[r²SCAN+rVV10 shifted to the HSE06 gap] trigonal Ta3TeBr4Cl3 [P3m1]: theoretical onset above band gap = 0.00 eV, onset of direct absorption at 10 per μm = 1.91 eV, direct absorption at 589 nm = 4.7 per μm, efficiency of an ideal solar cell 0.5 μm thick by direct absorption = 26.8 %
[r²SCAN] tetragonal Au2Ho [I4/mmm]: absorption of a small sphere in water (400 to 700 nm) = 18 μm²/μm³, absorption of a small sphere in water (700 to 1350 nm) = 6.6 μm²/μm³